Simulation summary

Na$_3$HgF$_6$ (sodium mercury fluoride) in R3, neutral missing Na atom (site 1 of 3), vs. pure elements, 30 atoms/cell
functional: MACE-MPA-0 (machine-learned potential)
defect formation energy: 5.64 eV

Ba$_3$Fe$_2$SnO$_9$ (barium iron tin oxide) in P4/mmm, neutral missing Ba atom (site 1 of 2), vs. pure elements, 30 atoms/cell
functional: HSE06
remark: doubtful: it includes the strain energy of another functional's geometry
defect formation energy: 9.90 eV

ordered Mg$_{0.375}$Zn$_{0.625}$S in P3m1, neutral S interstitial, vs. pure elements, 48 atoms/cell
functional: LDA
remark: doubtful: it includes the strain energy of another functional's geometry
defect formation energy: 1.12 eV

As1 Na1 S1 Se1 in Cc, neutral O interstitial, vs. pure elements, 32 atoms/cell
functional: r2SCAN+D3(BJ)-ATM
remark: doubtful: it includes the strain energy of another functional's geometry
defect formation energy: -0.76 eV

ordered Cd$_{0.125}$Zn$_{0.875}$S$_{0.875}$Se$_{0.125}$ in Pm, neutral S interstitial, vs. pure elements, 32 atoms/cell
functional: vdW-DF-cx
remark: doubtful: it includes the strain energy of another functional's geometry
defect formation energy: 1.47 eV

Hf$_4$NbN$_5$ (hafnium niobium nitride) in I4/m, neutral missing N atom (next to 5 Hf and 1 Nb), vs. pure elements, 30 atoms/cell
functional: r2SCAN
remark: doubtful
defect formation energy: 3.35 eV

2H-VSe2 in P63/mmc, neutral H interstitial, 24-atom cell, V-rich
functional: r2SCAN
remark: doubtful: it includes the strain energy of another functional's geometry
defect formation energy: 0.13 eV

V-Mn-Al compound VMn$_2$Al$_5$ in I4/mmm, neutral missing vanadium atom, vs. pure elements, 32 atoms/cell
functional: r2SCAN
remark: doubtful
defect formation energy: 1.16 eV

SrLaSi$_4$ (strontium lanthanum silicide) in I-4m2, neutral missing Sr atom, vs. pure elements, 30 atoms/cell
functional: optB88-vdW
remark: doubtful: it includes the strain energy of another functional's geometry
defect formation energy: 3.12 eV

Mg-Au-Zn compound Mg$_5$AuZn$_2$ in Fmmm, neutral Au interstitial, vs. pure elements, 32 atoms/cell
functional: HSE06
remark: doubtful: it includes the strain energy of another functional's geometry
defect formation energy: -0.01 eV

PdNi$_2$InSb (palladium nickel indium antimonide) in P3m1, neutral missing In atom, vs. pure elements, 30 atoms/cell
functional: r2SCAN+rVV10
defect formation energy: 3.06 eV

CuMn$_4$GaSe$_8$ (copper manganese gallium selenide) in I-4m2, neutral N interstitial, vs. pure elements, 28 atoms/cell
functional: r2SCAN
defect formation energy: 2.70 eV